cubic tin dioxide [Pa-3, no. 205], -0.5% strain applied along the [111] axis by HSE => unit cell dimension a 5.083 Å, volumetric mass density 7.623 g cm⁻³, mean nearest-neighbour (NN) spacing 2.073 Å, d$_{min}$(Sn–first shell) 2.070 Å, longest Sn bond length in the first coordination shell 2.080 Å, average lateral strain 0.139 % [lab value: unstrained SnO2 (P42/mnm): density = 6.99 g/cm³]
HfGaAl [Imma, no. 74] by r²SCAN => unit cell dimension a 5.211 Å, unit cell dimension b 5.231 Å, lattice parameter c 7.364 Å, volumetric mass density 9.107 g cm⁻³, mean nearest-neighbour (NN) spacing 2.748 Å
TiRuIrGa [F-43m] by r²SCAN => unit cell dimension a 6.080 Å, volumetric mass density 12.15 g cm⁻³, mean nearest-neighbour (NN) spacing 2.633 Å
Mg$_{2}$Cd$_{3}$Se$_{5}$ [I-4m2, no. 119] by r²SCAN => unit cell dimension a 4.292 Å, lattice parameter c 30.15 Å, volumetric mass density 4.668 g cm⁻³, mean nearest-neighbour (NN) spacing 2.606 Å
In$_{2}$Ga$_{3}$As$_{2}$Sb$_{3}$ [R3m, no. 160], -1% isotropic strain within the (10-10) plane by r²SCAN => unit cell dimension a 4.345 Å, lattice parameter c 52.67 Å, volumetric mass density 5.567 g cm⁻³, mean nearest-neighbour (NN) spacing 2.588 Å, d$_{min}$(Sb–first shell) 2.627 Å, longest Sb bond length in the first coordination shell 2.814 Å
zinc-blende ZnO by GGA-PBEsol => unit cell dimension a 4.559 Å, volumetric mass density 5.706 g cm⁻³, mean nearest-neighbour (NN) spacing 1.974 Å, shortest Zn nearest-neighbor distance 1.974 Å [lab value: a = 4.463 Å (zinc blende); ZnO (zincite, P63mc): density = 5.6 g/cm³ (synthetic)]
chalcopyrite CuInSe2 [I-42d], +2.4% biaxial strain in the (110) plane by r²SCAN => unit cell dimension a 5.818 Å, lattice parameter c 11.95 Å, volumetric mass density 5.526 g cm⁻³, mean nearest-neighbour (NN) spacing 2.492 Å, d$_{min}$(In–first shell) 2.634 Å, longest In bond length in the first coordination shell 2.651 Å [lab value: unstrained CuInSe2 (chalcopyrite, I-42d): a = 5.782 Å, density = 5.77 g/cm³]
Rb$_{2}$PdO$_{2}$ [Immm, no. 71] by r²SCAN => unit cell dimension a 3.198 Å, unit cell dimension b 6.202 Å, lattice parameter c 9.019 Å, volumetric mass density 5.742 g cm⁻³, mean nearest-neighbour (NN) spacing 2.397 Å, average nearest-neighbor distance around Rb (CN = 17) 3.296 Å